{"compound": "isolated Ir(ads) on biaxially strained Ru(0001) (ε = −1.5%, compressive)", "method": "r2SCAN+rVV10", "adatom–Ru bond length (shortest) at the lowest-barrier diffusion transition state [Å]": 2.38, "Δz from the clean surface's topmost atom, at the saddle point of the hop with the lowest activation energy [Å]": 1.93, "Bader charge at the transition state of the lowest-barrier hop [e]": -0.32, "adatom spin moment magnitude (Hirshfeld) at the lowest-barrier hopping saddle point [Bohr magnetons]": 0.91}